{"compound": "hexagonal Na2MgSn", "space_group": "P63/mmc, No. 194", "method": "r2SCAN+rVV10", "formation energy [eV per atom]": -0.28}